DFT results

Formula; Symmetry; Case; Functional; Remark; Result; experiment
CoTaO3; R-3; -; r²SCAN; -; "density 8.627 g/cc; nearest-neighbor distance averaged over all atoms 2.005 Å; lattice parameter a 5.316 Å; length of lattice vector c 13.59 Å; Ta-site bond length averaged over the 6 nearest neighbours 2.024 Å"; -
rhombohedral Mg3S2Se; R3m, rhombohedral; -; SevenNet-0 (machine-learned potential); -; cell volume per atom 24.4 Å³ per atom; -
trigonal CaCo2O6; P-31m, trigonal; uniaxially strained by +2.25% along [11-20]; HSE; doubtful: the cells may be in different spin or electronic states, so their differences needn't come from the stated change; cell volume per atom 11.4 Å³ per atom; -
tetragonal CsRb3S2; P-4m2, tetragonal; -; vdW-DF; -; cell volume per atom 43.0 Å³ per atom; -
Cs2H2FCl3; Fmm2; +2.4% uniaxial strain along [100]; LDA; -; "energy difference ΔE with respect to the unstrained lattice 0.741 meV per atom; uniaxial stress (tension positive) 0.403 GPa"; -
monoclinic MgCuF4; P2_1/c, monoclinic; -; SevenNet-l3i5 (machine-learned potential); without LO-TO splitting; highest optical phonon frequency at Γ 494 cm-1; -
cubic HfAg2Zn; Fm-3m, cubic; -; MACE-MPA-0 (machine-learned potential); -; B_0 107 GPa; -
trigonal MgDyAlPb2; P3m1, trigonal; -; PET-OMat-S (machine-learned potential); without LO-TO splitting; highest optical phonon frequency at Γ 214 cm-1; -
hexagonal ditungsten nitride (W2N); P6_3/mmc, hexagonal; biaxial ε_∥ = +1.5%, (10-10) plane; GGA-PBEsol; -; cell volume per atom 12.2 Å³ per atom; -
tetragonal CuAsN2; I-42d, tetragonal; -; r²SCAN; -; "density 6.201 g/cc; nearest-neighbor distance averaged over all atoms 1.883 Å; lattice parameter a 4.604 Å; length of lattice vector c 8.413 Å; As-site bond length averaged over the 4 nearest neighbours 1.820 Å"; -
wurtzite zinc sulphide; -; -; HSE; -; calculated E_g 3.47 eV; band gap = 3.91 eV (2H, 2 K, gap at Gamma)
WC-type zirconium monotelluride; -; -; HISS; -; DOS near E_F (about ±0.4 eV) 0.141 states/eV per atom; -